Simulation summary

- HfZrO$_4$ (space group Pc), Mg$_{Hf}$–W$_{Hf}$ complex, polar orthorhombic phase, Hf and Zr in alternate (001) planes, charge -1, spin 1/2, about C1 symmetry, nucleus: O with 1 W at 1.92 Å and 2 Zr at 2.11 to 2.19 Å, 1.92 Å from the atom with the most spin: PBEsol on HSE06 geometries a$_{iso}$(¹⁷O) 2.62 MHz, ¹⁷O dipolar hyperfine coupling T (A∥ = a$_{iso}$ + 2T) -3.93 MHz, atomic spin population (Voronoi partitioning) 0.025 electrons
- β-Ga$_2$O$_3$, vanadium dopant on a gallium site, charge +1, spin 1/2, on the Ga site with 6 O at a mean 2.00 Å, about Cs symmetry, nucleus: O with 2 Ga at 1.87 to 2.01 Å and 1 V at 1.88 Å, 1.88 Å from the atom with the most spin, mean of 2 alike: PBEsol on HSE06 geometries a$_{iso}$(¹⁷O) 5.48 MHz, ¹⁷O dipolar hyperfine coupling T (A∥ = a$_{iso}$ + 2T) -4.85 MHz, e²qQ/h for ¹⁷O 2.62 MHz, atomic spin population (Voronoi partitioning) 0.007 electrons